crystal & system & theory & remark & O 1s binding energy shift in the initial-state approximation, relative to the O mean in the pristine film [eV] & O 1s binding energy shift in the initial-state approximation, relative to the same atom without the defect [eV] \\
\hline
amorphous InGaZnO4 of low density (5.24 g/cm³) & O atom (bonded to 2 In and 2 Zn; 2.79 Å from the defect) at interstitial H (charge -1; as H on metal; nearest metals Ga at 1.6 Å, Zn at 2.4 Å, Zn at 2.4 Å, Zn at 2.8 Å and In at 3.0 Å) & r2SCAN meta-GGA & not checked against measurements; a learned potential made the glass; usually not the lowest form at this charge; without the cell's charged background, about 0.2 eV higher per unit of positive charge; with the core hole its sign may differ & 0.38 & -0.15 \\